Simulation summary

an unsupported 6-cation-layer ZrO<sub>2</sub> (-111) slab cleaved from the monoclinic P21/c phase (Ba-doped in the first subsurface cation layer, 1 Ba on Zr sites and 1 oxygen vacancy per 44 Å², unpassivated) was studied in one-shot HSE06 on r2SCAN+rVV10 orbitals and geometries (remark: the same calculation in r2SCAN+rVV10 missed its lab check), where its segregation energy from the film's middle (negative if favorable) equals -0.270 eV per Ba.

Within one-shot HSE06 on r2SCAN+rVV10 orbitals and geometries, a substrate-free film of 7 cation planes cut parallel to (100) from a halite-type MgO crystal (Fm-3m) (1 Ba_Mg in a bare 3×3 cell of 79 Å², dopants in the first subsurface cation layer) (remark: the same calculation in r2SCAN+rVV10 missed its lab check) is found to have a segregation energy from the film's middle (negative if favorable) of -0.407 eV per Ba.